Task: estimate the PBEsol+DMFT result for Ti2V3Ni (space group R-3m).
Answer: largest persistent d-electron local moment in the paramagnet 0.208 μ_B, largest instantaneous d-shell magnetic moment 1.914 μ_B and QP mass enhancement 1.278